Task: estimate the r²SCAN result for a neutral Pd interstitial in Ba6Pt2PdAu (R3) (30-atom cell).
Answer: density of states within about 0.4 eV of the Fermi level 0.555 states/eV per atom

Q: What does r²SCAN give for a neutral missing silicon atom (next to 2 Pt, 1 Si and 6 Ti) in titanium platinum silicide (Ti3Pt4Si4) (C2/m) (33-atom cell)?
A: The density of states within about 0.4 eV of the Fermi level is 0.479 states/eV per atom.

Task: estimate the EV93 result for a molybdenum-for-iron substitution (15-fold site) in xifengite (Fe5Si3) (1 in 20) (remark: doubtful: the cells may differ in a second way, such as a distortion that only some of them made, so their differences needn't come from the stated change).
Answer: density of states within about 0.4 eV of the Fermi level 0.762 states/eV per atom, spin polarisation near the Fermi level -43.58 %, net spin moment of the cell 33.51 μB and largest spin moment on one atom 2.666 μB

Task: estimate the r²SCAN+SOC result for a neutral missing copper atom in Zr-Pt-Cu-Al compound Zr3PtCu2Al3 (P31m) (27-atom cell).
Answer: density of states within about 0.4 eV of the Fermi level 0.564 states/eV per atom

Q: What does r²SCAN+SOC give for a neutral missing phosphorus atom (4-fold site) in yttrium iridium copper phosphide (Y2Ir4CuP3) (P-4m2) (40-atom cell)?
A: The density of states within about 0.4 eV of the Fermi level is 0.363 states/eV per atom.

Q: What does TPSS give for yttrium iridium rhodium boride (Y2Ir4RhB4) (Fmmm) (remark: doubtful: the average over energy may be far from the value at the Fermi level itself, and can even change the other way)?
A: The density of states within about 0.4 eV of the Fermi level is 0.273 states/eV per atom.

Q: What does HSE12 give for Hf2PSe (R3m)?
A: The density of states within about 0.4 eV of the Fermi level is 0.450 states/eV per atom.

Task: estimate the LDA result for a tin-for-aluminum substitution in Hf-Ti-Al compound Hf3Ti3Al2 (Pmmm) (1 in 8).
Answer: density of states within about 0.4 eV of the Fermi level 1.064 states/eV per atom

Task: estimate the HSE06 result for a neutral missing zinc atom in Mg-Zn compound MgZn4 (C2/m) (30-atom cell).
Answer: density of states within about 0.4 eV of the Fermi level 0.282 states/eV per atom

Task: estimate the GGA-PBEsol result for a neutral Ni vacancy in RhPtNiAl3 (P4mm) (24-atom cell).
Answer: density of states within about 0.4 eV of the Fermi level 0.382 states/eV per atom

Task: estimate the BLYP result for an arsenic-for-phosphorus substitution (site 1 of 2) in yttrium hafnium phosphide (Y5HfP6) (C2/m) (1 in 18).
Answer: density of states within about 0.4 eV of the Fermi level 0.194 states/eV per atom

Task: estimate the GGA-PBEsol result for a neutral rhodium-on-gold antisite defect in Rh-Au-In compound Rh5AuIn4 (P4/mmm) (40-atom cell).
Answer: density of states within about 0.4 eV of the Fermi level 0.639 states/eV per atom

Q: What does GGA-PBEsol give for a neutral phosphorus self-interstitial in yttrium zirconium phosphide (YZrP2) (R-3m) (28-atom cell)?
A: The density of states within about 0.4 eV of the Fermi level is 0.373 states/eV per atom.

Task: estimate the HSE12s result for In3As2Sb (P-3m1).
Answer: density of states within about 0.4 eV of the Fermi level 0.414 states/eV per atom

Task: estimate the r²SCAN result for a neutral Ti vacancy in TiAu2Sn (P4/mmm) (32-atom cell).
Answer: density of states within about 0.4 eV of the Fermi level 0.639 states/eV per atom

Q: What does GGA-PBEsol give for SnGe5C2 (Pmm2) (remark: doubtful)?
A: The density of states within about 0.4 eV of the Fermi level is 0.275 states/eV per atom.